- Pd2Tl (space group P63/mmc): r²SCAN net magnetization 0.0 μB/atom
- K4S3Cl2 (space group Pnma, #62): r2SCAN+rVV10 net magnetization 0.0 μB/atom
- YBi2O4Cl (space group P4/mmm, #123): optB86b-vdW net magnetization 0.0 μB/atom
- TlZn2SbTe4 (space group P-3m1, #164): r2SCAN+rVV10 net magnetization 0.0 μB/atom
- bismuth orthophosphate (space group I4_1/amd, #141): r²SCAN net magnetization 0.0 μB/atom
- CaInF3 (space group R3m): r²SCAN net magnetization 0.0 μB/atom
- LaSb2O4I (space group P4/mmm): r2SCAN+rVV10 net magnetization 0.0 μB/atom
- LaTcAsO (space group P4/nmm, #129): r²SCAN (remark: the magnetic order is undecided) net magnetization 0.2 μB/atom
- Sr2Cu2CoO2Se2 (space group I4/mmm): r²SCAN net magnetization 0.0 μB/atom
- Ac2BeO4 (space group Pnma, #62): r²SCAN net magnetization 0.0 μB/atom
- YSn2 (space group Cmmm, #65): r²SCAN net magnetization 0.0 μB/atom
- CaMnHgP2 (space group P2_1/m, #11): r2SCAN+rVV10 net magnetization 0.0 μB/atom
- RbAuP (space group Cmce, #64): r²SCAN net magnetization 0.0 μB/atom
- Cs2Li2HfTe4 (space group C2/m, #12): r²SCAN net magnetization 0.0 μB/atom
- NiGe3P4 (space group I-42m, #121): r²SCAN net magnetization 0.0 μB/atom
- Hg2MoTe2O8 (space group C2/c, #15): HSE06 net magnetization 0.0 μB/atom
- SrPd3Zn2 (space group P6/mmm, #191): PBEsol net magnetization 0.0 μB/atom
- Hg2GeSe4 (space group I-42m, #121): r2SCAN+rVV10 net magnetization 0.0 μB/atom
- Pb2HfTiO6 (space group I4mm, #107): r²SCAN net magnetization 0.0 μB/atom
- D024 HfPt3 (space group P63/mmc): r²SCAN net magnetization 0.0 μB/atom
- Tl3TaS4 (space group I-43m, #217): HSE06 net magnetization 0.0 μB/atom
- Zr5AlSb2 (space group I4/mcm, #140): r2SCAN+rVV10 net magnetization 0.0 μB/atom
- PbCdGeS4 (space group I-4): r2SCAN+rVV10 net magnetization 0.0 μB/atom
- nitryl chloride (space group P2_1, #4): r2SCAN+rVV10 net magnetization 0.0 μB/atom